DFT results

Formula	Symmetry	Method	Average volume per atom [Å³ per atom]
MoMnSi	Cmcm, no. 63	r2SCAN	13
MgTi2V2N5	Pm, no. 6	r2SCAN	9
Pb2Nb3O9	P4/mmm, no. 123	r2SCAN	14
Mg2AgTl	Cmcm, no. 63	r2SCAN	22